Simulation summary

AlN, missing Al atom adjacent to a Ge substitutional on Al, charge 0, spin 1, about C1 symmetry, nucleus: N with 3 Al at 1.87 Å, 3.47 Å from the atom with the most spin by PBEsol on HSE06 geometries -> isotropic ¹⁴N hyperfine coupling a 9.36 MHz, axial ¹⁴N hyperfine coupling b (A∥ = a + 2b) 14.0 MHz, quadrupole coupling eQVzz/h of ¹⁴N 3.93 MHz, net spin on the atom (in its Voronoi cell) 0.618 electrons